Computed values

[MACE-MPA-0 (machine-learned potential)] Cs2InCrI3Cl3 (Fmm2) (remark: doubtful: the cell and its end members may not have kept one structure): alloy formation enthalpy from the Fm-3m parent compounds Cs2InCrCl6 and Cs2InCrI6 = 16.80 meV atom⁻¹
[DFT (LDA)] Cs2InCrI5Cl (#107) (remark: not the ground state; doubtful: it includes the strain energy of another functional's geometry): alloy formation enthalpy from the Fm-3m parent compounds Cs2InCrCl6 and Cs2InCrI6 = 8.236 meV atom⁻¹